Computed values

chromium mononitride [I4/mmm], titanium on the chromium site ($\mathrm{Ti_{Cr}}$), 1/16 substitution by r2SCAN -> cell parameter a 2.946 Å, unit-cell edge length c 4.135 Å, average distance from the dopant site to its 6 nearest neighbors 2.076 Å, ΔV/V (per-atom volumes) 0.538 %
ZnHgMgSe$_3$ [P3m1], thallium on the mercury site ($\mathrm{Tl_{Hg}}$), 1/4 substitution by r2SCAN -> cell parameter a 4.201 Å, unit-cell edge length c 10.43 Å, average distance from the dopant site to its 4 nearest neighbors 2.803 Å, ΔV/V (per-atom volumes) 1.762 %
B20 nickel monosilicide [P2$_1$3], palladium on the silicon site ($\mathrm{Pd_{Si}}$), 1/16 substitution by r2SCAN -> cell parameter a 4.474 Å, average distance from the dopant site to its 7 nearest neighbors 2.595 Å, ΔV/V (per-atom volumes) 0.638 %
GaCoFe$_2$C [P2/m], nitrogen on the carbon site ($\mathrm{N_{C}}$), 1/6 substitution by r2SCAN -> cell parameter a 3.785 Å, lattice parameter b 3.786 Å, unit-cell edge length c 3.787 Å, average distance from the dopant site to its 6 nearest neighbors 1.891 Å, ΔV/V (per-atom volumes) 0.070 %